Crystal	Space group	measured	Theory	Result
GePb4Te5	R3m	-	HSE06 hybrid DFT	calculated bandgap energy 1.14 eV
Br2Cl5Cs	P-1	-	HSE06 hybrid DFT	calculated bandgap energy 2.57 eV
Gd3NbO7	Ama2	-	r2SCAN meta-GGA	V/N 13.7 Å^3/atom
CuSSe	P2_13	CuSSe (phase not stated): band gap 0 eV (a metal, no gap)	r2SCAN+rVV10	calculated bandgap energy 0.00 eV